| formula | space group | case | functional | remark | result |
|---|---|---|---|---|---|
| bare Si(001)-(2×1) surface with rebonded SB steps | - | reaction GeCl2(g) → GeCl2* (addition to dangling bonds; the Ge atom bridges the two sites) at the two atoms of the upper terrace's last dimer (bare Si and bare Si), 4.73 nm² supercell | r²SCAN+rVV10 | other bonds change too; the steps were kept buckled, though a level form with spins is lower in some methods | ZPE(TS) − ZPE(separated reactants) 0.02 eV; ZPE(product) − ZPE(separated reactants) 0.05 eV |
| 4H-SiC | P63mc | As on Si's site next to a vacancy of C, 4H polytype, charge +1, on the C site with 4 Si at 1.88 to 1.90 Å and the Si site with 4 C at 1.89 to 1.90 Å, atom: As with 3 C at 1.97 Å, part of the defect | r²SCAN ΔSCF | such values missed their lab check | As 3d core-level shift with respect to As_Si in the +1 charge state -1.53 eV; initial-state contribution to the As 3d core-level shift relative to substitutional As on the Si site in charge state +1 -1.56 eV; final-state contribution to the As 3d core-level shift relative to As on the Si site in charge state +1 0.03 eV |
| a-HfO2 with an OH site density of 6.7 sites/nm² | - | reaction Hf(NMe2)4 → HfC8H24N4(H)* (in which the surface's O-H bond parts, with what it took from the surface in brackets; Hf(NMe2)4 = tetrakis(dimethylamido)hafnium) at a full inhibitor layer of acetylacetone (enol) (bound by Hacac + OH* → C5H7O2* + H2O; 3.3 per nm²), less one molecule per cell,, surface cell area 1.19 nm² | rev-vdW-DF2//r²SCAN+rVV10 | not checked against measurements; from a constrained structure, not a true saddle; one patch of a glass that a learned potential made; the top may be a constrained point on the way into the layer | energy of the transition state with respect to the separated reactants -0.04 eV; transition-state destabilization by the inhibitor (positive if raised), inhibited minus uninhibited surface at their respective best sites 1.83 eV |
| B-tantalum pentoxide | - | Si on the O site, site 4e (2 × Ta, mean bond length 1.91 Å) | r²SCAN | a lower state may be missing | unpaired-electron count n_unp at a net charge of +6 0.0; unpaired-electron count n_unp at a net charge of +4 0.0; unpaired-electron count n_unp at a net charge of +2 0.0 |
| surface decomposition of SiCl2I* to SiClI* + Cl* on the Si termination of TiSi2(111) in the C54 phase | - | - | optB88-vdW//rev-vdW-DF2 | the same calculation in rev-vdW-DF2 missed its lab check | activation energy from the adsorbed reactant 0.25 eV |
| polar orthorhombic (Pca21) ZrO2 with Y on 6.25% of the cation sites and Ta on 6.25% of the cation sites | - | stress-free, one quasi-random Zr28Y2Ta2O64 cell, uniform polarization reversal through the tetragonal structure | r²SCAN+rVV10 | this method missed its lab check; real films switch at far lower fields | intrinsic switching field from the maximum slope of the energy path, forward 10.6 MV/cm; intrinsic E_c from the steepest slope of the path (backward) 9.3 MV/cm |
| B2 nickel monoaluminide | Pm-3m | Co on the Ni site | PBEsol | not checked against measurements | relaxation volume -0.8 Å³; solute local moment 0.0 μ_B; ΔM_tot (defective minus pristine cell) 0.0 μ_B; dE_f/dε for biaxial strain in the (001) plane, tension positive 6 meV/%; formation energy change per unit tensile strain under [100] uniaxial stress 2 meV/% |
| gas-phase dissociative electron attachment e⁻ + HfCl3(NEt2) → HfCl2(NEt2)⁻ + Cl | - | - | B2GP-PLYP-D3(BJ)//ωB97X-D3(BJ) | not checked against measurements | 0 K thermochemical threshold energy 4.54 eV |
| a free-standing (100) film of 6 cation layers cut from brookite (Pbca) TiO2 | - | indexed on a 9.2 × 5.4 × 5.1 Å cell, at -2% biaxial strain, bare | r²SCAN+rVV10 | not checked against measurements; these methods wrongly put other TiO2 phases below rutile | energy relative to the bulk rutile (P42/mnm) phase without strain 434.5 meV per cation; energy of the equally strained crystal that it was cut from relative to the bulk rutile (P42/mnm) phase without strain 7 meV per cation |
| an isolated pair of neutral Ni and As atoms | - | lowest electronic state found, classical scattering by the repulsive part of the potential, As striking Ni at rest, by laboratory energy | scalar-relativistic r²SCAN | not checked against measurements | nuclear stopping cross section per target atom at a projectile energy of 228 eV 398 eV Å²; nuclear stopping cross section per target atom at a projectile energy of 683 eV 771 eV Å²; nuclear stopping cross section per target atom at a projectile energy of 2276 eV 1400 eV Å²; nuclear stopping cross section per target atom at a projectile energy of 6829 eV 2120 eV Å² |
| glassy SiO2 of low density | - | one NH3 molecule, at rest in the lowest-energy site of one cell, centered 2.4 Å from the nearest atom of the pristine glass, shortest contact N–Si 2.03 Å | r²SCAN+rVV10 | the glass is a bond-switching model | highest harmonic frequency of the guest (host atoms fixed) 3540 cm-1; 2nd highest harmonic frequency from the guest-only partial Hessian 3520 cm-1; guest harm. vib. freq. (3rd highest, glass fixed) 3420 cm-1; 4th highest harmonic vibrational wavenumber of the guest in the rigid glass 1640 cm-1; 5th highest harmonic vibrational wavenumber of the guest in the rigid glass 1630 cm-1; 6th highest harmonic vibrational wavenumber of the guest in the rigid glass 1310 cm-1 |
| interstitial H in non-crystalline InGaZnO4 | - | model 2 (168 atoms/cell) | HSE06 + transition-state theory with r²SCAN prefactors | a learned potential made the glass; the activation energy is too high, to judge by measurements | log10 D (cm²/s) at 100 °C, q = +1 -16.4; log10 D (cm²/s) at 200 °C, q = +1 -13.3; log10 D (cm²/s) at 300 °C, q = +1 -11.3; log10 D (cm²/s) at 400 °C, q = +1 -9.9 |
| the reaction CH4* → CH3* + H* on Mo/N-terminated β-Mo2N(001) | - | - | RPBE//rev-vdW-DF2 | the reactant is unbound in this method, so this means little | activation energy from the adsorbed reactant 0.90 eV |
| Si-N cleavage in SiH(NH2)2-NHSiH3 (cluster model of H-rich nitride or polysilazane, water as reactant and solvent, assisted by H3PO4) | - | 1 M etchant, 3 more waters treated explicitly, associative channel | ωB97M-V/SMD//B3LYP-D4 | this method missed its lab check | electronic energy change on forming the reactant complex from the isolated reactants -67.4 kJ mol⁻¹; E_el(TS1, Si-O formation) − E_el(separated reactants) -64.7 kJ mol⁻¹; ΔE_el (separated reactants → INT1 adduct) -103.4 kJ mol⁻¹; electronic energy of the second saddle point (2 H transferred) relative to the separated-reactant asymptote -70.2 kJ mol⁻¹; electronic energy change on forming the second intermediate (an adduct) from the isolated reactants -149.1 kJ mol⁻¹; electronic energy at the third saddle point (forming Si···O bond) with the separated reactants taken as zero -113.8 kJ mol⁻¹ |
| polar orthorhombic Pca2₁ Hf0.5Zr0.5O2 with an O vacancy at the 180° domain wall on (010) | - | for a defect in the +1 charge state on the 3-fold oxygen site at (0.25, 0.75, 0.25) of the nonpolar parent cell, one per 53 Å² of wall, cation layers alternating along c, tetragonal distortion inverted, polar layers in registry, Pbca-like wall advancing as O moves through the cation plane | r²SCAN on r²SCAN+rVV10 geometries | not checked against measurements; uncorrected for its images' field, which can attract the wall | migration barrier for the domain-wall step through the defect, easier direction 0.774 eV; domain-wall step barrier through the defect, harder direction 0.884 eV; overall migration barrier of the domain wall past the defect in the easier direction 0.926 eV; overall barrier to wall passage through the defect, higher-barrier direction 0.926 eV |
| wurtzite indium nitride | P6_3mc | vacancy on the In sublattice, q = -3, w/o free-carrier scattering, directional avg. | PBEsol (partly with r²SCAN force constants) + T-matrix and Boltzmann transport | the same calculation in r2SCAN missed its lab check on dopants that give free carriers; the defect's scattering is probably a little low; the host's gap nearly or wholly closes in this functional; a lower structure may have been missed; this charge state may not be the stable one | κ_L at 300 K with 1 × 10¹⁷ defects/cm³ 111 W/m-K; lattice thermal conductivity at 300 K for a defect concentration of 1 × 10¹⁸ cm⁻³ 106 W/m-K; phonon thermal conductivity at 300 K and a defect density of 1 × 10¹⁹ cm⁻³ 77.9 W/m-K; lattice thermal conductivity κ_L (300 K, 1e20 defects/cm³) 31.6 W/m-K |